First-principles data

LAK run on oxygen vacancy in a stack of (010)-oriented monoclinic HfO2 between two Mo(110) electrodes, 9.1 Å from the electrode's outer plane at interface 2, in the monoclinic HfO2, at a site bonded to 4 Hf, 9.4×10¹³ per cm² (remark: one site in one model) finished: defect charge q for the Fermi level at that of the electrode = 0.00 e, electron transfer to the electrode from the defect (QTAIM/Bader), number of electrons = 0.01
r2SCAN run on N_O in a-HfO2 between platinum electrodes with (111) surfaces, 8.9 Å from the electrode's outer plane at interface 1, in the amorphous HfO2, at a site bonded to 4 Hf, 9.9×10¹³ per cm² (remark: one site in one model) finished: defect charge q for the Fermi level at that of the electrode = -1 e, electron transfer to the electrode from the defect (QTAIM/Bader), number of electrons = -0.40, Bader charge on N = -1.74 e, shortest interatomic distance from the N atom to a bonded neighbor, Hf = 2.060 Å